First-principles data

PET-OMat-S (machine-learned potential) gives PbCaSr (Pnma, #62) (under +1.2% shear between [010] and [001]) an energy relative to the unstrained cell of 0.338 meV/atom and a shear stress of 0.247 GPa.
rVV10 gives C5H10CdN4O4S2 (P2_12_12_1, #19) (at a pressure of 6 GPa) (remark: doubtful: two programs disagree under rVV10) an electron effective mass of 4.01 electron masses.
HSE06 gives Mg3PdGa2Al3 (P-62m) a volume of 17.9 Å³ per atom.
LDA predicts that Cu3Ag2Co2 (Cm, #8) has a density of states within about 0.2 eV of the Fermi level of 0.759 states/eV per atom, a spin polarisation near the Fermi level of -56.56 % and a largest spin moment on one atom of 1.487 μB.